Computed values

Q: What does r2SCAN+rVV10 give for K2PtS2(001) [Immm] deposited on BaTiF6(10-10) [R-3m]?
A: The work of interfacial separation is 0.490 J m-2, the shortest interfacial contact distance is 2.60 Å and the dipole potential step across the interface is -2.22 eV.

Task: estimate the r2SCAN+rVV10 result for Ca3PN(100) [Pm-3m] deposited on BaHCl(001) [P4/nmm].
Answer: work of interfacial separation 0.575 J m-2, shortest interfacial contact distance 2.67 Å and dipole potential step across the interface -0.453 eV

Q: What does r2SCAN+rVV10 give for Sn(100) [I41/amd] deposited on MoO2(100) [P21/c], fit 2?
A: The work of interfacial separation is 0.811 J m-2, the shortest interfacial contact distance is 2.23 Å and the Φ(Sn) − Φ(MoO2) is -0.112 eV.

Q: What does r2SCAN+rVV10 give for Fm-3m PbSe(110) on Fdd2 Au2O3(010)?
A: The work of interfacial separation is 1.64 J m-2, the shortest interfacial contact distance is 1.85 Å and the dipole potential step across the interface is -1.71 eV.

Task: estimate the r2SCAN+rVV10 result for P21/m HfSe3(001) on Pnma Ba3GeO(010).
Answer: work of interfacial separation 0.959 J m-2, shortest interfacial contact distance 3.20 Å and dipole potential step across the interface 3.06 eV

Task: estimate the r2SCAN+rVV10 result for CrO2(100) [P42/mnm] deposited on MgO(100) [Fm-3m] (remark: this method failed a lab check: work of separation).
Answer: work of interfacial separation 0.924 J m-2

Q: What does r2SCAN+rVV10 give for P63/mmc Ru(0001) on P42/mnm RuO2(101)?
A: The work of interfacial separation is 3.06 J m-2, the shortest interfacial contact distance is 1.94 Å and the Φ(Ru) − Φ(RuO2) is -0.166 eV.

Task: estimate the r2SCAN+rVV10 result for C2/m Nb6C5(11-1) on P-6m2 WC(10-10).
Answer: work of interfacial separation 3.64 J m-2, shortest interfacial contact distance 1.41 Å and Φ(Nb6C5) − Φ(WC) -1.11 eV

Task: estimate the r2SCAN+rVV10 result for AlP(110) [F-43m] deposited on ScAlN2(110) [Pmc21] [wurtzite (10-10)].
Answer: work of interfacial separation 1.55 J m-2, shortest interfacial contact distance 1.89 Å and dipole potential step across the interface 2.44 eV

Task: estimate the r2SCAN+rVV10 result for Zr5Al3C(0001) [P63/mcm] deposited on GaAs(111)B [F-43m], fit 2 (remark: this method failed a lab check: work of separation).
Answer: work of interfacial separation 2.90 J m-2

Q: What does r2SCAN+rVV10 give for LaZn(100) [Pm-3m] deposited on KNdS2(10-14) [R-3m] (remark: this method failed a lab check: work of separation)?
A: The work of interfacial separation is 0.901 J m-2.

Task: estimate the r2SCAN+rVV10 result for TaRu(111) [P4/mmm] deposited on BaCu2S2(100) [Pnma] (remark: this method failed a lab check: work of separation).
Answer: work of interfacial separation 3.37 J m-2